Computed values

[GGA-PBEsol] otherwise H-covered Si(001)-2×1, band of the Si-H stretch of SiH bonded to Cl and two Si (one mode per cell) at the reacting site before the step Cl* + H* → HCl(g) (with both atoms from the first of two neighbouring top atoms that aren't dimerised (SiH-Cl and SiH-H); each site atom also has an outer H), 2.4 nm² cell: harmonic wavenumber = 2057 cm-1